Simulation summary

At the r2SCAN level, Al-site Zn (site 2 of 3) in TiCu6Al6 intermetallic (C2/m) (1/12 substitution) shows a lattice constant a of 9.729 Å, a unit-cell parameter b of 8.449 Å, a c-axis lattice parameter of 4.954 Å, an average distance from the dopant site to its 14 nearest neighbors of 2.791 Å and a ΔV_atom/V_atom of -0.303 %. At the r2SCAN level, LaRhSn2 intermetallic (R-3m) shows a lattice constant a of 4.496 Å and a c-axis lattice parameter of 16.85 Å.